First-principles data

the Hf<sub>3</sub>Ge<sub>2</sub> (100) surface [P4/mbm, no. 127] (7.1-Å-thick slab) was studied in DFT-r2SCAN, where its work function equals 3.9 eV.